Within PET-OMAD-S (machine-learned potential), YScSb2 [R-3m] is found to have a shear modulus (VRH average) of 37.49 GPa, a polycrystalline Young's modulus (Hill) of 94.43 GPa, a C11 of 112.3 GPa, a C12 of 35.57 GPa, a C13 of 48.54 GPa and a C33 of 98.50 GPa.
Within DFT-PBEsol, Mg₂Hg₄Te₅Se [Cm] is found to have a shear modulus (VRH average) of 13.07 GPa, a polycrystalline Young's modulus (Hill) of 35.41 GPa, a highest zone-center phonon frequency of the computed cell of 274.8 1/cm, a mixing energy relative to MgHg₂Te₃ and MgHg₂Se₃ in the Imm2 structure of -5.266 meV atom⁻¹, a ν (Hill average) of 0.354 and an isotropic aggregate VP of 2.966 km/s.
N2IBrCl2 [P-1] was studied in PET-OMat-S+D3(BJ) (machine-learned potential), where its shear modulus (VRH average) equals 2.88 GPa, its polycrystalline Young's modulus (Hill) equals 7.23 GPa, its highest zone-center phonon frequency of the computed cell equals 2424 1/cm, its mixing energy relative to NBrCl and NICl in the P1̄ structure equals -0.278 meV atom⁻¹ and its ν (Hill average) equals 0.257.
Within DFT-PBEsol, Sn₄HgPbS₂Te₄ [Cm] is found to have a shear modulus (VRH average) of 14.93 GPa, a polycrystalline Young's modulus (Hill) of 37.70 GPa, a ν (Hill average) of 0.262, an isotropic aggregate VP of 2.586 km/s and a speed of sound (shear waves, polycrystal) of 1.468 km/s.
InAlBP3 [Cm] was studied in PET-MAD-S 1.6 (machine-learned potential), where its shear modulus (VRH average) equals 56.89 GPa, its polycrystalline Young's modulus (Hill) equals 141.5 GPa, its ν (Hill average) equals 0.243, its empirical-model Hv equals 8.591 GPa, its isotropic aggregate VP equals 6.782 km/s and its speed of sound (shear waves, polycrystal) equals 3.950 km/s.
HfHgCu₄ [F4̄3m] was studied in WC, where its shear modulus (VRH average) equals 90.61 GPa, its polycrystalline Young's modulus (Hill) equals 233.9 GPa, its C11 equals 286.1 GPa, its C12 equals 136.5 GPa, its C44 equals 103.0 GPa and its ν (Hill average) equals 0.291.
Within PET-OMat-S (machine-learned potential), TiIrAgAl₆ [P4mm] is found to have a shear modulus (VRH average) of 31.71 GPa, a polycrystalline Young's modulus (Hill) of 85.28 GPa, a C11 of 173.7 GPa, a C12 of 15.88 GPa, a C13 of 78.38 GPa and a C33 of 134.1 GPa.
Within PET-OMat-S (machine-learned potential), TlScTe2 [R3m] is found to have a shear modulus (VRH average) of 17.33 GPa, a polycrystalline Young's modulus (Hill) of 44.05 GPa, a C11 of 52.26 GPa, a C12 of 19.39 GPa, a C13 of 21.33 GPa and a C33 of 61.14 GPa.
CdZn₃Se₂Te₂ [R3m] was studied in DFT-PBEsol, where its shear modulus (VRH average) equals 21.12 GPa, its polycrystalline Young's modulus (Hill) equals 55.81 GPa, its C11 equals 82.18 GPa, its C12 equals 35.90 GPa, its C13 equals 33.58 GPa and its C33 equals 98.18 GPa.
BaHfN₂ [I4̄2d] was studied in PET-MAD-S 1.6 (machine-learned potential), where its shear modulus (VRH average) equals 29.71 GPa, its polycrystalline Young's modulus (Hill) equals 80.60 GPa, its C11 equals 194.8 GPa, its C12 equals 68.18 GPa, its C13 equals 79.74 GPa and its C33 equals 84.31 GPa.
RbKMgH₄ [I4mm] was studied in DFT-PBEsol, where its shear modulus (VRH average) equals 16.40 GPa, its polycrystalline Young's modulus (Hill) equals 39.51 GPa, its C11 equals 48.69 GPa, its C12 equals 13.90 GPa and its C13 equals 10.20 GPa.
SnPb₃SeTe₃ [R3m] was studied in PET-OMAD-S (machine-learned potential), where its shear modulus (VRH average) equals 20.83 GPa, its polycrystalline Young's modulus (Hill) equals 53.41 GPa, its C11 equals 68.83 GPa, its C12 equals 19.24 GPa, its C13 equals 34.71 GPa and its C33 equals 52.34 GPa.
WMoAgAl₉ [P312] was studied in MACE-MPA-0 (machine-learned potential), where its shear modulus (VRH average) equals 70.33 GPa, its polycrystalline Young's modulus (Hill) equals 180.6 GPa, its C11 equals 218.1 GPa, its C12 equals 98.22 GPa, its C13 equals 87.82 GPa and its C33 equals 273.5 GPa.
Within PBEsol+D3, Cs₂SbO₃F [I4mm] is found to have a shear modulus (VRH average) of 24.54 GPa, a polycrystalline Young's modulus (Hill) of 64.48 GPa, a C11 of 136.0 GPa, a C12 of 46.44 GPa and a C13 of 30.66 GPa.
K₃BiF₆ [R3] was studied in vdW-DF-cx, where its shear modulus (VRH average) equals 10.68 GPa, its polycrystalline Young's modulus (Hill) equals 28.99 GPa, its C11 equals 60.35 GPa, its C12 equals 36.30 GPa, its C13 equals 25.67 GPa and its C33 equals 32.51 GPa.
YLu₃Sb₂Te₂ [Cm] was studied in PET-OMAD-S (machine-learned potential), where its shear modulus (VRH average) equals 14.07 GPa, its polycrystalline Young's modulus (Hill) equals 38.71 GPa, its ν (Hill average) equals 0.376, its isotropic aggregate VP equals 2.915 km/s, its speed of sound (shear waves, polycrystal) equals 1.301 km/s and its ΘD (elastic) equals 144.3 K.